Calculated properties

Task: estimate the LAK on r2SCAN geometries result for an In atom (bonded to 5 O; to 6 O without the defect; 2.44 Å from the defect) at an O vacancy holding one H (charge +1; as H on metal; the missing O was bonded to 3 In and 1 Ga; nearest metals Ga at 1.9 Å, In at 2.2 Å, In at 2.4 Å, In at 2.6 Å and Zn at 3.3 Å) in InGaZnO₄ in a low-density amorphous state at 5.53 g/cm³ (remark: such values missed their lab check, which had only other elements; a learned potential made the glass; includes a lasting rearrangement of the glass).
Answer: quadrupole coupling C_Q of ¹¹⁵In -224 MHz